Calculated properties

compound; space group; case; theory; nearest-neighbor distance of Os in the bulk [Å]; Lowdin charge of Os, bulk [e]
copper; Fm-3m, cubic; substitutional Os (Cu site) at the 1/2⟨110⟩ dislocation of 60° character, Burgers vector b = 1/2⟨110⟩, ξ = ⟨110⟩, glide on (111), linear defect density of 1 per 7.6 Å; PBEsol; 2.54; -0.59